Formula, Symmetry, System, Theory, Result
hexagonal Sb2Te, P-3m1, "+1.5% biaxial strain in the (10-10) plane, other dimensions held", r2SCAN+D3(BJ), electronic density of states near the Fermi level (within about 0.2 eV) 0.060 states/eV per atom; strain energy 3.451 meV atom⁻¹; mean biaxial stress (tension positive) 1.137 GPa
GaZn2Cu4Mg, P4/mmm, -, HSE06, electronic density of states near the Fermi level (within about 0.2 eV) 0.198 states/eV per atom
AlHf4C2As, P-6m2, at the lattice parameters of Hf4SnC2As, HSE06, electronic density of states near the Fermi level (within about 0.2 eV) 0.347 states/eV per atom
CaGeSi, Imma, -, HSE06, electronic density of states near the Fermi level (within about 0.2 eV) 0.344 states/eV per atom